Computed values

We ran B2GP-PLYP-D3(BJ)//ωB97X-D3(BJ) on the gas-phase dissociative ionization e⁻ + SnCl3(NEt2) → SnCl3 + NEt2⁺ (rearranged) + 2 e⁻ (remark: not checked against measurements) and found that its thermochemical threshold at 0 K is 7.67 eV.
When the reaction O-H* + MoO2Cl2 → O-MoO2Cl* + HCl at a full inhibitor layer of trimethoxy(propyl)silane (bound by Si(nPr)(OMe)3 + H* → SiC5H13O2* + CH4O; 2.5 per nm²) on amorphous HfO2 with 6.7 OH per nm² (1.19 nm² cell) is calculated with optB88-vdW//r2SCAN+rVV10 (remark: not checked against measurements; one patch of a glass that a learned potential made; other bonds change too), the overall reaction energy, separated reactants to separated products is 0.06 eV.
When an In atom (with a share of the trapped electrons; neighbours O at 2.05, 2.14 and 2.18 Å; nearest metal In at 2.93 Å; 2.65 Å from the defect) at an O vacancy holding one H (charge -1; as H on metal; the missing O was bonded to 3 In and 1 Ga; nearest metals Ga at 2.0 Å, In at 2.2 Å, In at 2.3 Å, In at 2.7 Å and In at 3.0 Å) in amorphous InGaZnO4 with a low mass density of 5.53 g cm⁻³ is calculated with r²SCAN (remark: not checked against measurements; a learned potential made the glass; metals trap two of the electrons, and in HSE06 such forms are almost never as stable as charge +1; without the cell's charged background, about 0.2 eV higher per unit of positive charge; with the core hole its sign may differ), the In 1s BE shift (initial state only) vs. mean In BE of the defect-free film is 0.23 eV and the initial-state ΔBE(In 1s) vs. the same atom without the defect is 0.19 eV.
We ran r2SCAN-D4/SMD//B3LYP-D4 on the aqueous cleavage of the Si-O bond of Si(C(CH3)3)(OH)2-OSiH3 (a cluster model of a low-k film or a silane's monolayer) by OH⁻ (3 further explicit waters, etchant at 1 mol/L, associative path) (remark: this method missed its lab check; the change with temperature is unreliable) and found that its log10(k_Eyring/s⁻¹) per bond at 80 °C with 1 mol/L etchant is 1.4.
We ran RPBE//rev-vdW-DF2 on the reaction MoI4* + SiH3* → MoI3* + SiH3I* on Si-terminated tetragonal MoSi2(112) (remark: a lower path, on which other bonds change too, may exist; no saddle, as the path falls straight to the products; further bonds break past the saddle) and found that its maximum energy along the proposed reaction path, relative to the separately adsorbed reactants is 0.61 eV.
When a Ga monovacancy (V(Ga)) in monoclinic Ga2O3 (4-fold O-coordinated Ga site, mean distance 1.84 Å, total magnetic moment 1 μB for q = -2 and 0 μB for q = -3, metastable configuration for q = -2) is calculated with HSE06 (remark: one charge is never the lowest (negative U); such values missed their lab check), the spectral width of the emission at T = 0 K (e⁻ capture, initial q = -2) is 0.64 eV.
When the band of the Ru-Mo stretch of Mo bonded to five F and three Ru (mixed with the skeletal bend at Mo bonded to five F and three Ru; motion of the slab's own bonds; one mode per cell) at the reacting site after the step MoF6 → MoF5* + F* on clean Ru(0001) (in-plane cell area of 1.0 nm²) is calculated with rev-vdW-DF2 (remark: not checked against measurements; the product may have lower forms), the IR band intensity per simulation cell (electric field along the surface normal) is 7.0 km/mol.
When F2 on bare CoSi2(111) terminated by a Si-Co-Si trilayer (coverage 0.91 per nm², reacted: split into 2 × F (on Si), 1 F-F bond opened) is calculated with rev-vdW-DF2, the shortest F_ads–Si_surf bond distance is 1.62 angstrom.
We ran HSE06 on an O vacancy near the interface of SiO2 on Si(001) (0.2 Å into the Si from interface 2, at a site bonded to 2 Si) (remark: one site in one model; one charge is only metastable; this method missed its lab check) and found that its (+2/0) charge transition level above the VBM of amorphous SiO2 is 3.23 eV, its depth of the (+2/0) defect level below the conduction band edge of amorphous SiO2 is 4.25 eV, its thermodynamic transition level ε(+1/0) relative to the Si valence band maximum is -1.12 eV, its E_CBM(Si) − ε(+1/0) is 2.24 eV, its (+1/0) charge transition level above the VBM of amorphous SiO2 is 2.74 eV and its depth of the (+1/0) defect level below the conduction band edge of amorphous SiO2 is 4.73 eV.
When a surface Ni atom (bonded to 4 Si, and to I of the adsorbate; 0.1 Å above the adsorbate-free surface's top heavy atom) beside reacted SiH2I2 (split into SiH2 (on Ni and Si), I (on Ni) and I (on Si)) on clean NiSi(010) surface (indexed in Pnma with b as the shortest axis) (surface concentration Γ = 0.89 nm⁻²) is calculated with r2SCAN ΔSCF on r2SCAN+rVV10 geometries (remark: its lab check passed, but had no case like this; the thin slab distorts; the surface is metastable, as it has a lower form; other products may be lower), the binding energy offset of the nickel 2p3/2 photoemission peak from the substrate's own peak is -0.83 eV, the initial-state term of ΔEB(Ni 2p3/2) relative to the substrate line is -0.80 eV and the final-state term of ΔEB(Ni 2p3/2) relative to the substrate peak is -0.03 eV.
We ran r2SCAN+rVV10 on an inhibitor layer of hexanethiol (bound by HexSH → C6H13S* + ½ H2) on TiN (100), bare (A = 1.78 nm² per cell) (remark: this method missed its lab check on layers' densities and losses) and found that its ΔE per molecule added, θ = 0 → 0.6 nm⁻² is -1.79 eV, its ΔE per molecule added, θ = 0.6 → 1.1 nm⁻² is -1.94 eV, its ΔE per molecule added, θ = 1.1 → 1.7 nm⁻² is -1.89 eV, its ΔE per molecule added, θ = 1.7 → 2.2 nm⁻² is -1.84 eV, its ΔE per molecule added, θ = 2.2 → 3.4 nm⁻² is -1.51 eV and its ΔE per molecule added, θ = 3.4 → 3.9 nm⁻² is -1.49 eV.
We ran r2SCAN on r2SCAN+rVV10 geometries on a W atom (bonded to O and 4 F, and to O of the surface) of intact adsorbed WOF4 on α-cristobalite SiO2(101) with 4.9 single silanols per nm² (coverage 0.61 per nm²) and found that its net Bader charge of the tungsten atom in the ground state is 3.19 e.